Computed values

Compound & Symmetry & Theory & Remark & Energy of mixing ΔE_mix (reference states: PbGaF5 and GeGaF5, both in space group C2/c) [meV atom⁻¹] \\
\hline
monoclinic PbGeGa2F10 & No. 5 & DFT (LDA) & doubtful: it includes the strain energy of another functional's geometry & 9.863 \\